Nd₃TaO₇ (Cmcm, No. 63) was studied in r2SCAN (remark: 4f moments left out), where its magnetic moment per atom equals 0.0 Bohr magnetons per atom.